| compound | symmetry | system | functional | average nearest-neighbor distance [Å] | Co-site bond length averaged over the 8 nearest neighbours [Å] |
|---|---|---|---|---|---|
| Zr$_{2}$CoAuSn$_{2}$ | No. 160 | keeping the Zr$_{2}$IrAuSn$_{2}$ lattice | PBEsol | 2.656 | 2.686 |